Computed values

[SG4] Cd3HgSSe3 [Amm2]: bulk modulus B0 = 53 GPa
[DFT-HSE06] Ti3NbC4 [R-3m]: bulk modulus B0 = 290 GPa
[DFT-HSE06] HfZr2Zn3 [P4/mmm]: bulk modulus B0 = 113 GPa
[PET-OMAD-S (machine-learned potential)] Sr2PtPd [Fm-3m]: bulk modulus B0 = 54 GPa